DFT results

TaRhPt3 (space group C2/c) by DFT-r2SCAN => unscreened plasma frequency 3.27 eV, root-mean-square Fermi velocity 2.47 ×10⁵ m/s, ρ_0λ product 13.1 ×10⁻¹⁶ Ω m², lowest free-carrier plasma energy 2.74 eV, largest principal plasma frequency 3.70 eV, ρλ along the most favorable axis 10.7 ×10⁻¹⁶ Ω m²
orthorhombic Sn2Cu2La3 (space group Immm) by DFT-r2SCAN => log-log slope of magnetic moment versus volume -1.47, bulk modulus B 59.6 GPa